Computed values

Mg5N2S2 [No. 164]
functional: r2SCAN+rVV10
shear modulus: 27 GPa
Young's modulus: 75 GPa

copper cobalt aluminum oxide Cu2CoAlO4 [No. 164]
functional: r2SCAN
shear modulus: 83 GPa
Young's modulus: 219 GPa

bismuth manganese titanium oxide Bi2MnTiO6 [No. 146]
functional: r2SCAN
shear modulus: 25 GPa
Young's modulus: 68 GPa

scandium vanadium oxide Sc23VO32 [No. 123]
functional: r2SCAN
shear modulus: 121 GPa
Young's modulus: 300 GPa

K2GaAlSn4 [P21]
functional: r2SCAN
shear modulus: 30 GPa
Young's modulus: 71 GPa

palladium uranium sulfide PdUS2 [No. 14]
functional: r2SCAN
shear modulus: 37 GPa
Young's modulus: 96 GPa

Li-Al compound LiAl7 [No. 123]
functional: r2SCAN
shear modulus: 46 GPa
Young's modulus: 116 GPa

magnesium manganese sulfide MgMn4S5 [No. 139]
functional: r2SCAN
shear modulus: 49 GPa
Young's modulus: 124 GPa

Rb4Si5O12 [No. 86]
functional: r2SCAN
shear modulus: 16 GPa
Young's modulus: 39 GPa

LaGeBO5 [P31]
functional: r2SCAN
shear modulus: 65 GPa
Young's modulus: 169 GPa

π-phase tin monoselenide
functional: r2SCAN
shear modulus: 12 GPa
Young's modulus: 31 GPa
experimental value: SnSe (α, Pnma): shear modulus 16 GPa, Young's modulus 39 GPa

niobium gallium carbide MAX phase
functional: PBEsol
shear modulus: 115 GPa
Young's modulus: 287 GPa

titanium niobium oxide TiNbO2 [No. 166]
functional: r2SCAN+U
shear modulus: 120 GPa
Young's modulus: 308 GPa

barium strontium manganese oxide BaSr3Mn4O12 [No. 166]
functional: r2SCAN+U
shear modulus: 126 GPa
Young's modulus: 307 GPa

HgZnTe2 [Pna21]
functional: r2SCAN+rVV10
shear modulus: 18 GPa
Young's modulus: 48 GPa

Pd4Au5 [C2/m]
functional: r2SCAN
shear modulus: 44 GPa
Young's modulus: 122 GPa